According to PBE0, triclinic Ca<sub>2</sub>ZrTiSi<sub>2</sub>O<sub>10</sub> in #2 has an electronic permittivity of 3.49, a lowest optical vibration at Γ of 91 cm⁻¹ and a highest vibration at Γ, with the longitudinal shift of 1037 cm⁻¹.